Relaxed structures from a DFT study of interstitial O near the interface of SiO2 on Si(001) (model 2)

They can include metastable forms and reference structures, such as a clean host or a free molecule. Learned potentials proposed many of the starting structures, and made any amorphous part.

A periodic cell (H6O85Si167), relaxed in r2SCAN:
258
Lattice="12.1738 0 0 0 12.1738 0 0.0833 -0.0539 29.9199" pbc="T T T"
H 12.116 8.172 0.056
Si 9.063 6.958 0.225
Si 7.022 10.749 0.548
Si 4.092 5.248 0.665
O 7.843 7.939 0.675
Si 0.931 0.407 0.813
O 8.595 5.581 0.935
H 3.526 1.233 1.111
Si 10.05 3.008 1.089
O 3.843 6.798 1.057
Si 11.159 7.76 1.099
O 2.039 11.424 1.148
Si 4.911 1.762 1.217
Si 0.01 4.102 1.224
Si 10.904 11.646 1.258
O 2.975 9.102 1.888
Si 7.306 8.848 1.95
Si 6.141 0.057 2.216
Si 8.724 4.591 2.234
Si 1.124 2.337 2.292
Si 4.728 3.761 2.367
Si 3.528 7.651 2.414
Si 9.912 1.151 2.48
Si 12.044 6.072 2.47
Si 10.987 9.661 2.468
Si 2.506 10.567 2.46
Si 6.727 4.277 3.534
Si 5.575 8.003 3.507
Si 7.921 0.667 3.638
Si 9.024 9.195 3.624
Si 4.345 11.502 3.617
Si 2.946 3.009 3.676
Si 1.785 6.681 3.708
Si 10.261 5.463 3.824
Si 0.626 10.23 3.831
Si 11.637 1.818 3.872
Si 6.118 6.131 4.897
Si 3.667 1.171 4.974
Si 7.297 2.484 4.992
Si 9.627 7.355 5.047
Si 4.927 9.718 5.016
Si 8.481 11 5.02
Si 2.381 4.842 5.05
Si 0.037 12.115 5.13
Si 10.962 3.66 5.158
Si 1.209 8.436 5.169
Si 5.474 1.837 6.35
Si 4.279 5.486 6.308
Si 1.882 0.575 6.416
Si 9.1 3.044 6.427
Si 7.842 6.71 6.406
Si 11.488 7.895 6.434
Si 3.088 9.103 6.4
Si 6.692 10.366 6.404
Si 10.323 11.551 6.405
Si 0.606 4.279 6.486
Si 6.082 0.019 7.738
Si 4.871 3.668 7.717
Si 3.66 7.28 7.74
Si 9.726 1.205 7.763
Si 1.24 2.41 7.771
Si 8.488 4.883 7.768
Si 12.13 6.098 7.819
Si 7.263 8.537 7.768
Si 10.925 9.739 7.779
Si 2.471 10.932 7.769
Si 7.905 0.596 9.11
Si 11.573 1.792 9.117
Si 3.056 3.052 9.116
Si 6.675 4.259 9.128
Si 1.818 6.726 9.124
Si 5.439 7.93 9.125
Si 9.094 9.131 9.12
Si 0.611 10.347 9.108
Si 4.276 11.584 9.12
Si 10.306 5.474 9.158
Si 3.66 1.22 10.491
Si 7.276 2.398 10.472
Si 10.933 3.612 10.466
Si 2.426 4.885 10.462
Si 6.068 6.113 10.466
Si 9.71 7.333 10.491
Si 1.212 8.553 10.503
Si 4.847 9.767 10.489
Si 8.512 10.957 10.484
Si 12.19 12.148 10.504
Si 9.109 2.969 11.816
Si 0.586 4.262 11.796
Si 4.255 5.491 11.825
Si 7.873 6.758 11.829
Si 6.674 10.388 11.829
Si 1.853 0.586 11.87
Si 5.47 1.808 11.877
Si 11.533 7.964 11.851
Si 3.024 9.198 11.874
Si 10.356 11.514 11.855
Si 1.239 2.452 13.147
Si 8.445 4.849 13.052
Si 12.105 6.095 13.123
Si 3.663 7.342 13.149
Si 9.722 1.136 13.206
Si 4.875 3.666 13.196
Si 7.322 8.628 13.206
Si 10.971 9.749 13.323
Si 2.426 10.974 13.347
Si 6.027 12.139 13.264
Si 10.202 5.486 14.398
Si 1.78 6.738 14.397
Si 11.597 1.805 14.465
Si 3.053 3.048 14.532
Si 6.724 4.277 14.529
Si 5.496 7.981 14.509
Si 7.881 0.522 14.582
Si 9.105 9.208 14.684
Si 0.593 10.398 14.762
Si 4.263 11.519 14.757
Si 10.879 3.655 15.671
Si 2.506 4.981 15.743
Si 7.414 2.439 15.826
Si 6.335 6.223 15.802
Si 9.363 7.163 15.831
Si 1.166 8.402 15.947
Si 3.665 1.289 15.99
Si 12.157 0.174 16.075
Si 4.852 9.588 16.129
Si 8.485 11.014 16.171
O 7.844 6.691 16.424
Si 0.46 4.568 16.859
Si 4.211 6.053 17.024
Si 11.452 7.402 17.047
Si 5.595 1.995 17.178
Si 9.354 2.637 17.166
Si 10.095 0.299 17.298
Si 3.201 8.237 17.307
Si 1.871 0.75 17.437
O 12.054 5.953 17.49
Si 6.741 9.992 17.557
O 5.446 3.403 17.987
O 0.539 3.551 18.115
H 2.264 11.664 18.119
O 5.982 0.884 18.293
O 11.346 8.193 18.454
O 9.141 3.445 18.603
Si 4.351 4.394 18.651
Si 1.654 2.657 18.856
O 3.037 3.492 18.932
O 2.999 8.497 18.923
Si 6.005 11.637 19.05
Si 7.31 8.395 19.327
O 9.902 10.17 19.269
O 8.861 7.835 19.37
O 6.287 7.121 19.463
Si 10.264 8.635 19.545
Si 10.479 11.667 19.471
O 4.517 11.382 19.66
O 12.061 11.721 19.891
O 4.935 4.908 20.068
Si 9.077 3.198 20.207
O 7.056 11.749 20.285
O 1.076 2.586 20.357
O 8.032 1.999 20.481
Si 2.977 8.276 20.532
Si 5.449 6.333 20.627
H 7.111 9.193 20.56
O 10.575 2.785 20.682
O 9.652 0.025 20.763
O 2.307 -0.033 20.908
O 4.135 7.223 20.999
O 1.491 7.829 20.997
O 11.006 8.521 20.963
Si 3.658 11.234 21.021
Si 8.13 0.495 21.06
O 8.495 4.45 21.072
O 3.287 9.684 21.244
Si 0.725 11.999 21.267
Si 12.011 2.562 21.391
Si 12.221 7.779 21.735
O 11.774 6.222 21.783
O 6.435 5.945 21.864
O 12.21 1.083 22.036
O 0.64 10.733 22.238
Si 7.453 4.747 22.3
O 4.58 11.687 22.259
H 7.883 0.427 22.501
O 12.158 3.686 22.522
O 6.662 3.38 22.71
Si 12.004 5.207 23.01
O 0.073 8.47 23.218
O 8.263 5.204 23.633
Si 12.216 10.059 23.564
O 5.003 1.568 23.75
O 1.184 5.706 23.715
Si 4.613 0.005 23.792
O 10.724 10.657 23.793
Si 6.169 2.628 24.066
O 10.825 5.369 24.088
O 3.144 11.911 24.426
O 9.61 3.168 24.73
Si 9.452 4.785 24.658
O 5.713 11.401 24.669
O 7.385 1.84 24.807
O 0.991 10.404 24.84
O 8.214 10.649 24.776
O 5.61 6.363 24.932
O 5.553 3.747 25.047
O 3.266 5.166 25.015
O 6.343 8.878 24.968
Si 9.747 11.07 25.017
O 9.719 0.518 25.197
Si 1.685 5.364 25.197
Si 8.888 1.897 25.423
Si 6.742 10.39 25.369
Si 4.784 5.084 25.478
Si 2.391 10.94 25.473
O 0.999 3.949 25.633
Si 6.056 7.591 25.883
O 3.341 9.69 25.867
O 9.217 5.421 26.126
O 1.312 6.599 26.184
O 10.306 10.164 26.234
O 2.915 2.401 26.617
O 7.381 7.213 26.727
O 0.45 1.527 26.819
Si 1.381 2.878 26.794
O 4.867 7.892 26.937
O 2.127 11.705 26.868
O 8.805 2.203 27.006
O 6.694 10.528 27.002
O 4.774 5.15 27.094
H 3.634 2.664 27.203
Si 8.284 6.008 27.306
Si 3.74 8.985 27.279
O 12.019 8.48 27.485
Si 1.1 7.415 27.573
Si 11.125 9.85 27.578
Si 0.9 0.2 27.67
O 7.326 4.793 27.809
O 2.428 8.29 27.917
O 11.999 11.185 27.869
O 5.428 2.912 28.083
O 1.12 3.662 28.168
Si 5.781 4.501 28.161
O 5.497 0.285 28.266
O 4.42 10.044 28.314
Si 5.834 10.859 28.365
O 9.286 0.134 28.492
Si 8.885 1.704 28.525
O 9.156 6.604 28.538
O 0.918 6.265 28.718
O 10.001 9.764 28.77
Si 5.864 1.665 29.038
O 1.281 0.721 29.16
O 7.46 1.809 29.274
Si 1.298 4.778 29.301
O 9.877 2.636 29.398
O 5.476 5.131 29.608
Si 9.39 11.079 29.584
O 2.873 4.713 29.745

A periodic cell (H6O85Si167, charge +1, net moment 1 μB), relaxed in r2SCAN:
258
Lattice="12.1738 0 0 0 12.1738 0 0.0833 -0.0539 29.9199" pbc="T T T"
H 12.116 8.18 0.071
Si 9.063 6.953 0.237
Si 7.013 10.75 0.532
Si 4.075 5.241 0.684
O 7.848 7.945 0.676
Si 0.926 0.406 0.818
O 8.583 5.59 0.967
H 3.519 1.223 1.129
Si 10.046 3.006 1.091
O 3.828 6.791 1.078
Si 11.159 7.754 1.107
Si 4.904 1.754 1.224
Si 0.009 4.094 1.224
O 2.029 11.417 1.159
Si 10.897 11.64 1.256
Si 7.301 8.853 1.941
O 2.964 9.093 1.911
Si 6.137 0.046 2.213
Si 8.721 4.581 2.246
Si 1.121 2.329 2.298
Si 4.722 3.749 2.378
Si 3.522 7.644 2.43
Si 9.906 1.142 2.482
Si 12.044 6.06 2.474
Si 10.978 9.654 2.472
Si 2.497 10.561 2.467
Si 6.724 4.26 3.541
Si 5.58 7.992 3.517
Si 7.918 0.65 3.639
Si 9.017 9.184 3.632
Si 4.347 11.489 3.622
Si 2.944 2.991 3.683
Si 1.778 6.661 3.723
Si 10.264 5.445 3.833
Si 0.616 10.217 3.843
Si 11.634 1.804 3.873
Si 6.122 6.115 4.899
Si 3.666 1.151 4.981
Si 7.295 2.464 4.993
Si 9.627 7.339 5.046
Si 4.926 9.702 5.02
Si 8.477 10.985 5.027
Si 2.388 4.821 5.057
Si 0.031 12.099 5.137
Si 10.967 3.643 5.164
Si 1.212 8.419 5.175
Si 4.284 5.467 6.311
Si 1.884 0.554 6.42
Si 5.477 1.818 6.353
Si 9.1 3.021 6.423
Si 7.845 6.693 6.411
Si 11.485 7.876 6.44
Si 3.092 9.082 6.413
Si 6.692 10.35 6.415
Si 10.322 11.53 6.415
Si 0.61 4.258 6.49
Si 6.08 0.001 7.745
Si 4.878 3.647 7.717
Si 3.675 7.253 7.748
Si 9.726 1.186 7.766
Si 1.246 2.386 7.774
Si 8.495 4.859 7.761
Si 12.141 6.076 7.817
Si 7.269 8.517 7.773
Si 10.927 9.714 7.786
Si 2.47 10.906 7.777
Si 7.909 0.576 9.113
Si 11.578 1.768 9.114
Si 3.063 3.028 9.114
Si 6.68 4.237 9.124
Si 10.309 5.444 9.148
Si 1.825 6.701 9.122
Si 5.454 7.899 9.138
Si 9.097 9.107 9.132
Si 0.614 10.32 9.118
Si 4.28 11.563 9.124
Si 3.661 1.196 10.491
Si 7.28 2.383 10.467
Si 10.944 3.587 10.459
Si 2.44 4.859 10.456
Si 6.099 6.08 10.479
Si 9.72 7.292 10.483
Si 1.219 8.516 10.504
Si 4.86 9.739 10.488
Si 8.519 10.939 10.488
Si 12.189 12.124 10.505
Si 9.113 2.95 11.809
Si 0.597 4.235 11.787
Si 4.266 5.464 11.819
Si 11.537 7.911 11.838
Si 6.688 10.358 11.831
Si 1.855 0.56 11.868
Si 5.476 1.785 11.87
Si 7.905 6.712 11.855
Si 3.036 9.171 11.862
Si 10.362 11.497 11.862
Si 1.246 2.428 13.14
Si 8.507 4.806 13.098
Si 12.124 6.051 13.126
Si 3.694 7.319 13.135
Si 9.714 1.13 13.204
Si 4.891 3.644 13.188
Si 7.35 8.591 13.205
Si 6.032 12.114 13.25
Si 10.967 9.692 13.284
Si 2.428 10.933 13.329
Si 1.805 6.716 14.369
Si 11.6 1.787 14.458
Si 3.062 3.021 14.525
Si 6.733 4.253 14.531
Si 10.279 5.407 14.472
Si 5.519 7.959 14.499
Si 7.872 0.505 14.581
Si 9.134 9.16 14.682
Si 0.586 10.309 14.705
Si 4.269 11.485 14.732
Si 2.551 4.979 15.708
Si 7.39 2.417 15.838
Si 10.989 3.589 15.803
Si 6.366 6.203 15.798
Si 9.408 7.114 15.849
Si 1.179 8.347 15.934
Si 12.109 0.065 15.961
Si 3.657 1.244 15.964
Si 4.874 9.571 16.108
Si 8.493 10.976 16.14
O 7.877 6.653 16.415
Si 0.611 4.52 16.992
Si 4.244 6.055 17.014
Si 11.493 7.337 17.083
Si 5.555 1.963 17.198
Si 9.335 2.59 17.177
Si 10.097 0.254 17.251
Si 1.815 0.571 17.288
Si 3.22 8.234 17.277
Si 6.771 9.963 17.526
O 12.106 5.905 17.583
O 5.308 3.336 18.027
H 2.217 11.485 17.965
O 5.989 0.848 18.283
O 1.409 1.689 18.426
O 11.363 8.213 18.436
O 9.072 3.38 18.612
Si 4.342 4.449 18.693
Si 1.427 3.282 18.761
O 3.001 8.52 18.88
Si 6.044 11.591 19.026
O 2.944 3.741 19.085
O 9.839 10.173 19.237
O 8.885 7.807 19.329
Si 7.347 8.404 19.319
Si 10.477 11.65 19.424
O 6.285 7.174 19.485
Si 10.262 8.651 19.514
O 4.571 11.276 19.624
O 12.053 11.626 19.841
O 0.541 3.564 20.071
O 5.028 4.942 20.067
Si 8.884 3.226 20.223
O 7.09 11.703 20.259
O 7.875 2.001 20.508
Si 2.943 8.293 20.49
H 7.202 9.227 20.539
Si 5.441 6.391 20.645
O 2.357 -0.017 20.712
O 9.661 0.116 20.669
O 10.319 2.879 20.863
O 1.452 7.832 20.911
O 10.997 8.604 20.935
Si 8.124 0.493 21.036
O 8.261 4.524 20.97
O 4.09 7.237 20.96
Si 3.663 11.224 20.96
Si 0.784 -0.029 21.098
O 3.223 9.697 21.225
Si 11.872 2.898 21.269
O 0.269 1.423 21.563
Si 12.217 7.877 21.712
O 6.365 6.058 21.94
O 11.71 6.351 21.87
O 4.539 11.704 22.221
Si 7.371 4.826 22.308
O 0.653 11.113 22.313
H 7.932 0.369 22.482
O 12.034 3.797 22.585
O 6.589 3.469 22.75
Si 11.959 5.322 23.08
O 0.171 8.686 23.118
Si 0.067 10.255 23.529
O 8.294 5.245 23.575
O 5.013 1.572 23.719
O 1.175 5.779 23.739
Si 4.611 0.014 23.757
O 10.713 10.745 23.771
Si 6.14 2.656 24.08
O 10.815 5.483 24.194
O 3.159 11.951 24.433
O 5.715 11.385 24.609
O 9.598 3.225 24.747
Si 9.428 4.84 24.665
O 7.381 1.88 24.792
O 8.217 10.673 24.772
O 0.969 10.522 24.855
O 3.275 5.226 25.013
O 5.668 6.335 24.982
O 6.36 8.873 24.972
Si 9.743 11.118 25.011
O 5.505 3.723 25.106
O 9.704 0.565 25.206
Si 1.692 5.4 25.206
Si 6.742 10.398 25.345
Si 8.876 1.945 25.424
Si 4.777 5.091 25.512
Si 2.39 10.999 25.482
O 1.016 3.974 25.621
Si 6.053 7.605 25.907
O 3.306 9.721 25.867
O 9.129 5.461 26.124
O 1.314 6.614 26.216
O 10.319 10.207 26.216
O 2.915 2.431 26.624
O 0.449 1.554 26.826
Si 1.382 2.905 26.788
O 7.344 7.268 26.821
O 4.819 7.904 26.905
O 2.149 11.754 26.889
O 8.778 2.234 27.012
O 6.676 10.555 26.977
O 4.737 5.161 27.13
H 3.634 2.675 27.217
Si 8.246 6.035 27.337
Si 3.714 9.008 27.27
O 12.009 8.498 27.49
Si 1.091 7.438 27.592
Si 11.128 9.877 27.563
Si 0.902 0.229 27.675
O 7.298 4.813 27.84
O 2.411 8.323 27.938
O 12.008 11.206 27.872
O 5.409 2.922 28.105
O 1.105 3.696 28.157
Si 5.755 4.512 28.184
O 5.489 0.297 28.268
O 4.415 10.054 28.306
Si 5.823 10.872 28.343
O 9.28 0.153 28.494
Si 8.871 1.722 28.524
O 9.16 6.59 28.559
O 0.914 6.292 28.747
O 9.996 9.783 28.751
Si 5.856 1.672 29.045
O 1.273 0.742 29.174
O 7.451 1.817 29.288
Si 1.288 4.794 29.302
O 9.868 2.645 29.404
O 5.463 5.13 29.64
Si 9.385 11.088 29.57
O 2.856 4.709 29.767

A periodic cell (H6O85Si167), relaxed in r2SCAN:
258
Lattice="12.1738 0 0 0 12.1738 0 0.0833 -0.0539 29.9199" pbc="T T T"
H 12.109 8.189 0.055
Si 9.064 6.966 0.231
Si 7.022 10.76 0.531
Si 4.075 5.249 0.676
O 7.844 7.957 0.658
Si 0.93 0.417 0.81
O 8.583 5.602 0.956
H 3.524 1.232 1.111
Si 10.048 3.019 1.085
O 3.821 6.799 1.058
Si 11.16 7.767 1.1
O 2.037 11.43 1.139
Si 4.908 1.764 1.219
Si 0.009 4.107 1.222
Si 10.904 11.651 1.246
Si 7.305 8.858 1.937
O 2.972 9.105 1.884
Si 6.141 0.057 2.208
Si 8.722 4.593 2.238
Si 1.124 2.341 2.291
Si 4.723 3.76 2.371
Si 3.522 7.656 2.415
Si 9.912 1.155 2.471
Si 12.045 6.075 2.468
Si 10.986 9.668 2.463
Si 2.504 10.571 2.451
Si 6.727 4.272 3.532
Si 5.578 8.002 3.495
Si 7.924 0.661 3.629
Si 9.024 9.193 3.616
Si 4.347 11.498 3.608
Si 2.946 3.003 3.677
Si 1.786 6.679 3.708
Si 10.265 5.458 3.823
Si 0.629 10.228 3.826
Si 11.638 1.813 3.865
Si 6.122 6.128 4.888
Si 3.669 1.162 4.97
Si 7.299 2.475 4.983
Si 2.385 4.837 5.046
Si 9.63 7.352 5.038
Si 4.931 9.713 5.008
Si 8.484 10.995 5.013
Si 0.04 12.11 5.124
Si 10.967 3.653 5.152
Si 1.213 8.434 5.166
Si 5.48 1.826 6.342
Si 4.287 5.476 6.299
Si 1.888 0.56 6.411
Si 9.105 3.029 6.414
Si 7.849 6.702 6.395
Si 11.493 7.886 6.426
Si 3.098 9.091 6.398
Si 6.697 10.356 6.397
Si 10.328 11.538 6.397
Si 0.612 4.266 6.478
Si 6.089 0.008 7.729
Si 4.878 3.656 7.706
Si 3.677 7.265 7.736
Si 9.732 1.192 7.753
Si 1.247 2.395 7.762
Si 8.495 4.867 7.75
Si 12.138 6.084 7.807
Si 7.274 8.526 7.76
Si 10.931 9.725 7.773
Si 2.478 10.917 7.766
Si 7.914 0.581 9.1
Si 11.581 1.772 9.105
Si 3.066 3.033 9.104
Si 6.686 4.242 9.113
Si 10.314 5.449 9.137
Si 1.831 6.704 9.108
Si 5.463 7.905 9.124
Si 9.104 9.113 9.116
Si 0.617 10.326 9.104
Si 4.287 11.567 9.11
Si 2.44 4.866 10.448
Si 3.667 1.201 10.48
Si 7.284 2.386 10.457
Si 10.943 3.591 10.451
Si 6.099 6.085 10.47
Si 9.72 7.299 10.471
Si 1.223 8.524 10.489
Si 4.868 9.748 10.472
Si 8.525 10.944 10.474
Si 12.194 12.129 10.496
Si 9.117 2.952 11.8
Si 0.601 4.236 11.778
Si 4.274 5.465 11.809
Si 7.913 6.713 11.844
Si 11.542 7.911 11.825
Si 3.045 9.172 11.845
Si 6.694 10.361 11.819
Si 1.86 0.562 11.859
Si 5.48 1.788 11.86
Si 10.363 11.501 11.853
Si 1.249 2.431 13.133
Si 8.507 4.808 13.09
Si 12.126 6.054 13.118
Si 3.694 7.324 13.121
Si 9.717 1.133 13.198
Si 4.893 3.644 13.183
Si 7.351 8.595 13.193
Si 6.036 12.116 13.241
Si 10.971 9.694 13.273
Si 2.435 10.934 13.317
Si 11.603 1.787 14.449
Si 1.814 6.715 14.357
Si 3.067 3.022 14.517
Si 6.741 4.253 14.521
Si 10.283 5.406 14.464
Si 5.524 7.955 14.487
Si 7.873 0.507 14.573
Si 9.136 9.157 14.67
Si 0.591 10.306 14.693
Si 4.272 11.484 14.722
Si 2.546 4.978 15.702
Si 7.389 2.419 15.837
Si 10.99 3.588 15.798
Si 6.365 6.202 15.789
Si 9.408 7.114 15.84
Si 1.181 8.344 15.923
Si 12.114 0.064 15.951
Si 3.658 1.243 15.958
Si 4.875 9.567 16.095
Si 8.497 10.976 16.127
O 7.877 6.655 16.413
Si 0.612 4.521 16.983
Si 4.247 6.052 17.005
Si 11.495 7.335 17.072
Si 10.099 0.253 17.236
Si 5.554 1.963 17.19
Si 9.339 2.588 17.168
Si 1.816 0.571 17.279
Si 3.222 8.231 17.266
Si 6.772 9.963 17.512
O 12.104 5.905 17.583
O 5.3 3.33 18.032
H 2.216 11.486 17.96
O 5.991 0.849 18.28
O 1.411 1.686 18.425
O 11.365 8.213 18.428
O 9.085 3.373 18.611
Si 1.423 3.281 18.749
Si 4.335 4.45 18.686
O 3.004 8.524 18.873
Si 6.048 11.59 19.013
O 2.936 3.748 19.088
O 9.841 10.175 19.235
O 8.884 7.809 19.325
Si 7.346 8.406 19.304
Si 10.48 11.654 19.405
O 6.287 7.173 19.477
Si 10.263 8.651 19.503
O 4.575 11.275 19.619
O 12.055 11.627 19.834
O 0.533 3.561 20.061
O 5.024 4.942 20.062
Si 8.887 3.226 20.218
O 7.092 11.704 20.251
O 7.875 2.004 20.509
Si 2.946 8.296 20.478
H 7.197 9.225 20.528
Si 5.441 6.391 20.633
O 2.361 -0.014 20.71
O 9.666 0.123 20.653
O 10.315 2.885 20.88
O 1.455 7.837 20.905
O 10.997 8.603 20.927
Si 8.128 0.492 21.024
O 8.259 4.527 20.96
O 4.092 7.241 20.954
Si 3.667 11.225 20.951
Si 0.785 -0.027 21.087
O 3.224 9.699 21.22
Si 11.873 2.899 21.264
O 0.269 1.423 21.559
Si 12.218 7.88 21.701
O 6.363 6.06 21.932
O 11.714 6.352 21.86
O 4.544 11.705 22.213
Si 7.37 4.829 22.297
O 0.655 11.114 22.303
H 7.942 0.364 22.471
O 12.05 3.798 22.581
O 6.591 3.471 22.742
Si 11.964 5.324 23.07
O 0.169 8.688 23.11
Si 0.068 10.257 23.519
O 8.292 5.25 23.565
Si 4.614 0.016 23.748
O 5.015 1.575 23.711
O 1.174 5.791 23.734
O 10.714 10.75 23.762
Si 6.141 2.66 24.073
O 10.815 5.485 24.18
O 3.16 11.955 24.421
O 5.716 11.389 24.603
O 9.597 3.23 24.735
Si 9.427 4.845 24.654
O 7.38 1.885 24.787
O 0.972 10.524 24.845
O 8.218 10.678 24.764
O 3.274 5.233 25.006
O 5.665 6.343 24.973
O 6.362 8.878 24.965
Si 9.745 11.123 25.003
O 5.502 3.729 25.094
O 9.704 0.571 25.195
Si 1.692 5.412 25.202
Si 6.743 10.403 25.341
Si 8.877 1.951 25.416
Si 4.776 5.097 25.505
Si 2.39 11.006 25.473
O 1.012 3.987 25.615
Si 6.053 7.61 25.9
O 3.308 9.73 25.86
O 9.129 5.468 26.113
O 1.317 6.629 26.208
O 10.322 10.212 26.206
O 2.917 2.457 26.612
O 0.451 1.565 26.814
Si 1.379 2.919 26.783
O 7.344 7.271 26.811
O 4.819 7.912 26.897
O 2.15 11.768 26.876
O 8.787 2.243 27.002
O 6.68 10.56 26.971
O 4.739 5.168 27.121
H 3.63 2.677 27.222
Si 8.248 6.039 27.331
Si 3.717 9.019 27.266
O 12.011 8.509 27.48
Si 1.094 7.448 27.589
Si 11.128 9.887 27.557
Si 0.904 0.24 27.666
O 7.298 4.816 27.826
O 2.413 8.336 27.93
O 12.012 11.216 27.855
O 5.408 2.927 28.095
O 1.097 3.707 28.151
Si 5.756 4.517 28.178
O 5.497 0.305 28.258
O 4.421 10.064 28.297
Si 5.833 10.879 28.345
O 9.282 0.164 28.483
Si 8.877 1.734 28.517
O 9.162 6.597 28.549
O 0.92 6.299 28.737
O 9.997 9.796 28.74
Si 5.858 1.68 29.041
O 1.275 0.754 29.162
O 7.454 1.833 29.274
Si 1.29 4.801 29.301
O 9.872 2.659 29.392
O 5.465 5.138 29.631
Si 9.388 11.102 29.568
O 2.862 4.711 29.747
